Simulation summary

## Ge1 O4 Zr1 in I-4m2
SevenNet-l3i5 (machine-learned potential) results
elastic constant C44: 39.50 GPa
νH: 0.360
vL (polycrystal): 6.866 km s⁻¹
aggregate shear-wave velocity VS: 3.209 km s⁻¹
θD^el: 457.4 K